DFT results

At the r²SCAN level, the (101) surface plane of CsCo2S2 (I4/mmm) (3.6 Å thick film) (remark: doubtful: the k-mesh, or the interpolation on it, may be too coarse) shows a vacuum work function of 4.06 eV.
At the DFT-LDA level, the (100) surface plane of HfCuSi2 (P4/nmm) (5.5 Å thick film) shows a vacuum work function of 4.59 eV.
According to r²SCAN, the (110) surface plane of Ti3GeC (Cmcm) (12.1 Å thick film) has a vacuum work function of 3.50 eV.
At the r²SCAN level, the (110) surface plane of WPt2Cu (P4/mmm) (5.9 Å thick film) shows a vacuum work function of 4.98 eV.
At the MGGAC level, the (110) surface plane of Ta2MoFe (Fm-3m) (6.6 Å thick film) (remark: doubtful) shows a vacuum work function of 4.81 eV.
According to r²SCAN+SOC, the (010) surface plane of Hf3P (Cmcm) (5.1 Å thick film) has a vacuum work function of 4.07 eV.
At the r²SCAN level, the (100) surface plane of La3Al2Sn2 (Immm) (8.8 Å thick film) shows a vacuum work function of 3.49 eV.
According to GGA-PBEsol, the (110) surface plane of SrCa2Au (P4mm) (5.3 Å thick film) has a vacuum work function of 2.66 eV.
At the DFT-LDA level, a two-dimensional (2D) nanosheet of PdNb2S3Se3 (Cm) (2L) (remark: doubtful) shows a vacuum work function of 5.52 eV.
At the TM level, the (001) surface plane of B1 uranium antimonide (12.2 Å thick film) shows a vacuum work function of 4.13 eV.
At the HSE level, the (010) surface plane of PdAu3In (Cmcm) (10.7 Å thick film) shows a vacuum work function of 4.79 eV.
At the GGA-PBEsol level, the (11-20) surface plane of RuCo2Ni (R3m) (5.1 Å thick film) shows a vacuum work function of 4.56 eV.